With MACE-MPA-0 (machine-learned potential), we obtain for rhombohedral KNbO3 a lowest optical phonon at the zone centre (negative if imaginary) of 159.3 cm⁻¹. With PET-OMat-S (machine-learned potential), we obtain for wurtzite CdTe (space group P63mc) (+1.5% biaxial strain in the (11-20) plane, other dimensions held) an energy relative to the unstrained cell of 3.734 meV/atom and a mean in-plane stress, positive in tension of 1.085 GPa. Calculations on B4N3As (space group P3m1) (+2.4% biaxial strain in the (0001) plane) with GFN1-xTB (tight binding) yield an energy relative to the unstrained cell of 17.63 meV/atom and a mean in-plane stress, positive in tension of 14.64 GPa. With G0W0+BSE, we obtain for monoclinic IO2F (space group Cc) a binding energy of the lowest direct exciton of 0.769 eV, an energy of the lowest bright exciton of 3.454 eV and a refractive index at 589 nm with excitons of 2.237.